DFT results

the reaction Cu(hfac)2* → Cu(CF3C(O)CC(CF3)O)(hfac)* + H* on Al-terminated θ-CuAl2(001), hfac: hexafluoroacetylacetonate | RPBE//rev-vdW-DF2 (remark: the surface itself rearranges; it probably has a faster way to split) | activation barrier from the adsorbed reactant: 2.33 eV | energy of the transition state relative to the gas-phase reactant: -0.94 eV
surface dissociation step N2(ad) → 2 N(ad) on ruthenium(10-11) | optB88-vdW//rev-vdW-DF2 (remark: the same calculation in rev-vdW-DF2 missed its lab check) | activation barrier from the adsorbed reactant: 0.85 eV | energy of the transition state relative to the gas-phase reactant: 0.02 eV
cyclo[CH2CHCHCHCHCH]* decomposition to C6H6* and adsorbed atomic hydrogen on the (111) surface of iridium | optB88-vdW//rev-vdW-DF2 (remark: the same calculation in rev-vdW-DF2 missed its lab check) | activation barrier from the adsorbed reactant: 0.54 eV
the reaction CCO* → C2* + O* on Mo(321) | RPBE//rev-vdW-DF2 | activation barrier from the adsorbed reactant: 0.29 eV
CHCHCCHCH* dissociation into CHCHCCHC* and H* on the Si-terminated C49-TiSi2(021) surface (a < c < b) | optB88-vdW//rev-vdW-DF2 (remark: the same calculation in rev-vdW-DF2 missed its lab check) | activation barrier from the adsorbed reactant: 0.76 eV
loss of one H atom from adsorbed CH3OH to the Al/Sc-terminated Al3Sc(111) surface, leaving CH3O* and H* | RPBE//rev-vdW-DF2 | activation barrier from the adsorbed reactant: 0.67 eV | energy of the transition state relative to the gas-phase reactant: 0.26 eV
dissociation of adsorbed BO into B and O adatoms on Si-terminated PtSi(011) (lattice constants b < a < c) | r2SCAN+rVV10//rev-vdW-DF2 (remark: the same calculation in rev-vdW-DF2 missed its lab check) | activation barrier from the adsorbed reactant: 2.69 eV
splitting of surface-bound NH2N into surface-bound NHN and one hydrogen adatom on the (001) face of beta-Mo2N terminated by molybdenum and nitrogen | RPBE//rev-vdW-DF2 | activation barrier from the adsorbed reactant: 0.83 eV